## Sr3Al2As3P in C2
HSE06 hybrid DFT results
calculated E_gap: 1.85 eV

## Be2NbN3 in Cc
r2SCAN meta-GGA results
theoretical density: 4.40 g/cc
cohesive energy per atom: 5.87 eV/atom

## LuTl2 in Cmmm
r2SCAN meta-GGA results
mean atomic volume: 25.6 Å3/atom

## MnPoBr6 in R3
r2SCAN+U+rVV10 results
theoretical density: 4.86 g/cc
decomposition energy (negative if stable): -11 meV per atom

## Ti2W3Ru3 in P4/mmm
r2SCAN meta-GGA results
bulk modulus B0: 270 GPa

## cobalt phosphosulfide in P2_1/c
HSE06 hybrid DFT results
calculated E_gap: 0.49 eV
measured: CoPS (pyrite-type derivative, tetragonal): band gap 0.4 eV (298 K)

## LuPd2Si2 in I4/mmm, (112) surface plane
r2SCAN meta-GGA results
work function φ: 4.49 eV

## W8Os2C7 in R-3m
r2SCAN meta-GGA results
heat of formation: -0.05 eV/atom